diamond-cubic Ge in Fd-3m, Al on Ge's site next to Sb on Ge's site, at the measured lattice, charge 0, atom: Sb with 3 Ge at 2.61 Å and 1 Al at 2.63 Å, part of the defect
functional: PBEsol ΔSCF on r2SCAN geometries
remark: such values missed their lab check, which had only other elements; one k-point can split like atoms by about 0.3 eV
Sb 3d binding energy minus that of antimony substituting for germanium in charge state +1: -0.43 eV

gas-phase dissociative electron attachment e⁻ + SiMe2Ph → SiMe2⁻ + Ph
functional: CCSD(T)//ωB97X-D3(BJ)
remark: not checked against measurements
thermodynamic threshold energy at 0 K: 2.75 eV

aqueous conversion of [Pb(C3H3O4)(H2O)3]⁺ (roughly square pyramidal, singlet, ligand bound by 2 carboxyl O, protonated at carboxyl O) to [Pb(C3H3O4)(H2O)2]⁺ (seesaw, singlet, ligand bound by 2 carboxyl O, protonated at carboxyl O), balanced by liquid water; ligand, in any protonation state: malonate
functional: ωB97M-V/SMD//B3LYP-D4 with no outer waters
remark: not checked against measurements
ΔG° at 25 °C: -0.9 kJ/mol

Si3H8 adsorbed on the Ru/Si-terminated (110) facet of RuSi with CsCl-type structure at an F precoverage of 12.3 per nm², slab area 0.97 × 10⁻¹⁴ cm² per cell
functional: rev-vdW-DF2
remark: the surface itself rearranges; the layer rearranges into a lower form than its reference; an adsorbed state may be short-lived; it may split as it lands; the layer has a lower arrangement that the search missed; may include a further rebuilding of the surface
d_min(Si–Ru), adsorbate Si to surface Ru: 2.51 angstrom
d_min(H–Ru), adsorbate H to surface Ru: 1.65 angstrom
length of the longest Si-H bond within the adsorbed species: 1.80 angstrom
longest Si-Si bond length in the adsorbate: 2.38 angstrom

the reaction TiCp(NH)Cl3* + H* → TiCp(NH)Cl2* + HCl* on N/Ti-terminated TiN(100)
functional: optB88-vdW//rev-vdW-DF2
remark: the same calculation in rev-vdW-DF2 missed its lab check; a reactant or product has no intact minimum
ΔE‡ from the separately adsorbed reactants: 1.84 eV

amorphous oxide with a metal composition of In:Ga:Zn = 1:2:1, Ga atom (bonded to 4 O at 1.78 to 1.87 Å), quenched structure 5, no defects
functional: LAK on r2SCAN geometries
remark: such values missed their lab check; a learned potential made the glass
⁷¹Ga C_Q: 19.1 MHz

YAG (Y3Al5O12) in #230, iron substitutional on aluminum (Fe_Al), 24d site, 4-fold O coordination, mean distance 1.77 Å
functional: r2SCAN with HSE06 band edges
remark: this method missed its lab check on levels
ZPL (h⁺ capture at q = -1): 4.46 eV
lattice reorganization energy λ (h⁺ capture, initial q = -1): 1.06 eV
average phonon energy for hole capture in charge state -1: 75 meV
lower bound on the Huang–Rhys factor S for hole capture in charge state -1: 14.0
crossing-point barrier for nonradiative multiphonon hole capture by the center in charge state -1: 2.74 eV
photoluminescence linewidth at room temperature for recombination of a valence-band hole with the defect in charge state -1: 0.70 eV

β-Si3N4 (0001) with surface densities of 6.0 nm⁻² for NH2 and 6.0 nm⁻² for NH, surface N atom (bonded to H and Si, and to Sb of the adsorbate; accepting an H bond from N, donating an H bond to N; level with the adsorbate-free surface's top heavy atom) beside the adsorbed product of the step N-H* + Sb(NMe2)3 → N-Sb(NMe2)2* + HNMe2, at a coverage of 0.67/nm²
functional: PBEsol ΔSCF on r2SCAN+rVV10 geometries
remark: its lab check passed, but had no case like this; the product may have lower forms; less sure, as electrons probably drifted into a level that the hole pulls down
N 1s core-level binding energy (CLBE, from the surface's pre-adsorption vacuum level, aligned to one measured peak): 401.16 eV
N 1s binding energy shift relative to the substrate peak: 0.61 eV